DFT results

compound	case	theory	remark	result
a-In–Ga–Zn–O with cation ratio In:Ga:Zn = 4:1:1	In atom (bonded to 5 O; 2.41 Å from the defect) at interstitial H (charge -1; as a hydroxyl; nearest metals Zn at 2.2 Å, In at 2.4 Å, In at 2.6 Å, Ga at 2.7 Å and Zn at 3.2 Å)	LAK on r2SCAN geometries	such values missed their lab check, which had only other elements; a learned potential made the glass; the structure isn't a minimum in HSE06; metals trap two of the electrons, and in HSE06 such forms are almost never as stable as charge +1; includes a lasting rearrangement of the glass	indium-115 quadrupolar coupling C_Q 174 MHz
amorphous In-Ga-Zn oxide (In:Ga:Zn = 2:1:1)	In atom (bonded to 5 O; 3.17 Å from the defect) at interstitial H (charge +1; as a hydroxyl; nearest metals Ga at 2.3 Å, Zn at 2.5 Å, In at 2.7 Å, Ga at 2.7 Å and Zn at 2.8 Å)	DFT-r2SCAN	such values missed their lab check, which had only other elements; a learned potential made the glass	indium-115 quadrupolar coupling C_Q 155 MHz; asymmetry parameter of the nuclear quadrupole interaction 0.63
amorphous In₂O₃	In atom (bonded to 6 O at 2.03 to 2.39 Å), defect-free, quenched sample 3	HSE06 on r2SCAN geometries	such values missed their lab check, which had only other elements; a learned potential made the glass	indium-115 quadrupolar coupling C_Q -331 MHz
InGaZnO₄ in a low-density amorphous state at 5.24 g/cm³	In atom (bonded to 5 O at 2.06 to 2.20 Å), defect-free, quenched sample 4	LAK on r2SCAN geometries	such values missed their lab check, which had only other elements; a learned potential made the glass; the sign means little, as η is near 1	indium-115 quadrupolar coupling C_Q 146 MHz
a-In–Ga–Zn–O with cation ratio In:Ga:Zn = 10:1:1	In atom (bonded to 5 O at 2.07 to 2.21 Å), defect-free, quenched sample 2	DFT-r2SCAN	such values missed their lab check, which had only other elements; a learned potential made the glass	indium-115 quadrupolar coupling C_Q 355 MHz; asymmetry parameter of the nuclear quadrupole interaction 0.54
a-InGaO (In:Ga = 2:1)	In atom (bonded to 6 O; 2.67 Å from the defect) at interstitial H (charge -1; as a hydroxyl; nearest metals Ga at 2.4 Å, In at 2.4 Å, Ga at 2.4 Å, In at 2.7 Å and Ga at 2.7 Å)	LAK on r2SCAN geometries	such values missed their lab check, which had only other elements; a learned potential made the glass; the structure isn't a minimum in HSE06; metals trap two of the electrons, and in HSE06 such forms are almost never as stable as charge +1	indium-115 quadrupolar coupling C_Q -250 MHz
a-In–Ga–Zn–O with cation ratio In:Ga:Zn = 4:2:3	In atom (bonded to 6 O; 3.49 Å from the defect) at an O vacancy (charge 0; the missing O was bonded to 3 In; nearest metals In at 1.6 Å, In at 2.0 Å, In at 2.2 Å, Ga at 3.0 Å and Zn at 3.2 Å)	LAK on r2SCAN geometries	such values missed their lab check, which had only other elements; a learned potential made the glass	indium-115 quadrupolar coupling C_Q -205 MHz
amorphous In-Ga-Zn oxide (In:Ga:Zn = 3:1:1)	In atom (bonded to 5 O at 2.11 to 2.27 Å), defect-free, quenched sample 1	r2SCAN with semicore states	such values missed their lab check, which had only other elements; a learned potential made the glass	indium-115 quadrupolar coupling C_Q -126 MHz
a-In–Ga–Zn–O with cation ratio In:Ga:Zn = 2:1:2	In atom (bonded to 5 O; 3.29 Å from the defect) at interstitial H (charge +1; as a hydroxyl; nearest metals Ga at 2.3 Å, Zn at 2.4 Å, Ga at 2.5 Å, Ga at 2.9 Å and In at 3.3 Å)	LAK on r2SCAN geometries	such values missed their lab check, which had only other elements; a learned potential made the glass; includes a lasting rearrangement of the glass	indium-115 quadrupolar coupling C_Q 184 MHz
a-InGaO (In:Ga = 3:1)	In atom (bonded to 6 O at 2.10 to 2.33 Å), defect-free, quenched sample 2	LAK on r2SCAN geometries	such values missed their lab check, which had only other elements; a learned potential made the glass	indium-115 quadrupolar coupling C_Q -156 MHz
a-InZnO (In:Zn = 1:1)	In atom (bonded to 6 O; to 5 O without the defect; 2.80 Å from the defect) at interstitial H (charge -1; as a hydroxyl; nearest metals Zn at 2.7 Å, In at 2.7 Å, In at 2.8 Å, Zn at 2.8 Å and In at 3.0 Å)	HSE06 on r2SCAN geometries	such values missed their lab check, which had only other elements; a learned potential made the glass; it may ionize in a larger cell; metals trap two of the electrons, and in HSE06 such forms are almost never as stable as charge +1; includes a lasting rearrangement of the glass	indium-115 quadrupolar coupling C_Q 242 MHz
a-InGaO (In:Ga = 1:1)	In atom (bonded to 6 O at 2.06 to 2.39 Å), defect-free, quenched sample 2	LAK on r2SCAN geometries	such values missed their lab check, which had only other elements; a learned potential made the glass	indium-115 quadrupolar coupling C_Q -232 MHz
amorphous In-Ga-Zn oxide (In:Ga:Zn = 5:1:6)	In atom (bonded to 4 O; to 5 O without the defect; 2.28 Å from the defect) at an O vacancy (charge 0; the missing O was bonded to 2 In and 2 Zn; nearest metals In at 1.6 Å, Zn at 1.8 Å, Zn at 2.1 Å, In at 2.3 Å and Ga at 3.7 Å)	HSE06 on r2SCAN geometries	such values missed their lab check, which had only other elements; a learned potential made the glass	indium-115 quadrupolar coupling C_Q 235 MHz